[CHGNet 0.3.0 (machine-learned potential)] Zn2Ni2TiSiO8 (space group Imm2): polycrystalline transverse sound velocity = 3.011 km/s, Debye temperature from elastic wave velocities = 461.9 K
[r2SCAN] NaHS (space group P21/m), (010) face, 9.0 Å thin film: valence band maximum below the vacuum level = 5.7 eV
[PBEsol] cubic perovskite BaMnO3, neutral O_{i} center, 40-atom supercell: net spin magnetisation per cell = 0.000 μ_B, maximum atom-resolved spin moment = 2.170 μ_B
[MACE-MPA-0 (machine-learned potential)] ordered Mg0.5Hg0.5SiO3 (space group R3): average volume per atom = 10 Å³/atom